Simulation summary

reaction NiOCl(g) + e⁻ → NiCl⁺(g) + O⁻(g) + e⁻
functional: r2SCAN-D4//ωB97X-D3(BJ)
remark: not checked against measurements
0 K thermochemical limit for the reaction: 11.59 eV

the gas-phase dissociative electron attachment e⁻ + TaF4(NCO) → TaF3(NCO)⁻ + F
functional: PBE0-D3(BJ)//ωB97X-D3(BJ)
remark: not checked against measurements
0 K thermochemical limit for the reaction: 4.06 eV

the gas-phase dissociative electron attachment e⁻ + SnMe3(CF3) → SnMe3 + CF3⁻
functional: B2GP-PLYP-D3(BJ)//ωB97X-D3(BJ)
remark: not checked against measurements
0 K thermochemical limit for the reaction: 1.35 eV

reaction AuCl(CO)(g) + e⁻ → Au(CO)⁺(g) + Cl⁻(g) + e⁻
functional: CCSD(T)//ωB97X-D3(BJ)
remark: not checked against measurements
0 K thermochemical limit for the reaction: 8.61 eV

GeCl⁻ formation by electron attachment to gas-phase GeClBr with loss of a neutral bromine atom
functional: PBE0-D3(BJ)//ωB97X-D3(BJ)
remark: not checked against measurements
0 K thermochemical limit for the reaction: 2.18 eV

gas-phase dissociative electron attachment e⁻ + AlMe2(NiPr2) → AlMe2⁻ + NiPr2
functional: r2SCAN-D4//ωB97X-D3(BJ)
remark: not checked against measurements
0 K thermochemical limit for the reaction: 2.95 eV

gas-phase dissociative electron attachment e⁻ + PH2(SMe) → PH(SMe)⁻ + H
functional: r2SCAN-D4//ωB97X-D3(BJ)
remark: not checked against measurements
0 K thermochemical limit for the reaction: 1.79 eV

HSCH⁻ formation by electron attachment to gas-phase CH$_{2}$SH with loss of a neutral hydrogen atom, parent molecule: sulfanylmethyl radical
functional: B2GP-PLYP-D3(BJ)//ωB97X-D3(BJ)
remark: not checked against measurements
0 K thermochemical limit for the reaction: 3.34 eV

gas-phase dissociative electron attachment e⁻ + Hf(EtCp)(NMe2)3 → Hf(NMe2)3 + EtCp⁻
functional: ωB97M-V//ωB97X-D3(BJ)
remark: not checked against measurements
0 K thermochemical limit for the reaction: 2.79 eV

gas-phase dissociative electron attachment e⁻ + MgCp(SMe) → MgCp + SMe⁻
functional: r2SCAN-D4//ωB97X-D3(BJ)
remark: not checked against measurements
0 K thermochemical limit for the reaction: 1.41 eV

gas-phase dissociative ionization e⁻ + BH2(OiPr) → BH(OiPr) + H⁺ + 2 e⁻
functional: PBE0-D3(BJ)//ωB97X-D3(BJ)
remark: not checked against measurements
0 K thermochemical limit for the reaction: 17.88 eV

reaction Cu(PH$_{3}$)(g) + e⁻ → Cu⁺(g) + PH$_{3}$(g) + 2e⁻
functional: r2SCAN-D4//ωB97X-D3(BJ)
remark: not checked against measurements
0 K thermochemical limit for the reaction: 9.04 eV

gas-phase electron-impact dissociative ionization e + W(C$_{2}$H$_{4}$)(CO)$_{5}$ → W(C$_{2}$H$_{4}$)(CO)$_{4}$⁺ + CO + 2e
functional: PBE0-D3(BJ)//ωB97X-D3(BJ)
remark: not checked against measurements
0 K thermochemical limit for the reaction: 9.52 eV

gas-phase dissociative electron attachment e⁻ + SiEt(OMe) → SiEt⁻ + OCH3
functional: ωB97M-V//ωB97X-D3(BJ)
remark: not checked against measurements
0 K thermochemical limit for the reaction: 3.95 eV

gas-phase dissociative electron attachment e⁻ + In(dmp) → In⁻ + dmp, dmp: 3-dimethylaminopropyl
functional: ωB97M-V//ωB97X-D3(BJ)
remark: not checked against measurements; an atom's spin-orbit lowering may be too small
0 K thermochemical limit for the reaction: 2.23 eV

gas-phase dissociative electron attachment e⁻ + GaCl(OEt) → Ga(OEt) + Cl⁻
functional: ωB97M-V//ωB97X-D3(BJ)
remark: not checked against measurements
0 K thermochemical limit for the reaction: -1.48 eV

the gas-phase dissociative ionization e⁻ + SiF2(SH) → SiF(SH) + F⁺ + 2 e⁻
functional: PBE0-D3(BJ)//ωB97X-D3(BJ)
remark: not checked against measurements
0 K thermochemical limit for the reaction: 22.06 eV

gas-phase dissociative electron attachment e⁻ + BMe2(OCH2CF3) → BMe2 + OCH2CF3⁻
functional: ωB97M-V//ωB97X-D3(BJ)
remark: not checked against measurements
0 K thermochemical limit for the reaction: 3.49 eV

gas-phase ion-pair formation e⁻ + AlMe(OSiH3) → Al(OSiH3)⁺ + CH3⁻ + e⁻
functional: PBE0-D3(BJ)//ωB97X-D3(BJ)
remark: not checked against measurements
0 K thermochemical limit for the reaction: 10.37 eV

electron-impact cracking of SiHCl$_{2}$ gas to SiHCl⁺ + Cl + 2e⁻
functional: B2GP-PLYP-D3(BJ)//ωB97X-D3(BJ)
remark: not checked against measurements
0 K thermochemical limit for the reaction: 12.38 eV

gas-phase electron-impact dissociative ionization IrH(CO)$_{2}$ + e⁻ → CO⁺ + IrH(CO) + 2e⁻
functional: ωB97M-V//ωB97X-D3(BJ)
remark: not checked against measurements
0 K thermochemical limit for the reaction: 16.21 eV

reaction WCl$_{5}$(OH)(g) + e⁻ → WCl$_{5}$⁻(g) + OH(g)
functional: r2SCAN-D4//ωB97X-D3(BJ)
remark: not checked against measurements
0 K thermochemical limit for the reaction: -0.01 eV

the gas-phase dissociative electron attachment e⁻ + SnH2Cl → SnH2⁻ + Cl
functional: r2SCAN-D4//ωB97X-D3(BJ)
remark: not checked against measurements
0 K thermochemical limit for the reaction: 1.70 eV

gas-phase dissociative electron attachment e⁻ + WEtCl5 → WCl5 + C2H5⁻
functional: r2SCAN-D4//ωB97X-D3(BJ)
remark: not checked against measurements
0 K thermochemical limit for the reaction: 1.36 eV